Simulation summary

- F on O's site in amorphous InGaZnO4 of low density (4.75 g/cm³), Fermi level at the conduction band minimum, against ½F2 and ½O2: HISS (remark: a learned potential made the glass; not checked against measurements) standard deviation over sites of the formation energy (charge +1) 0.31 eV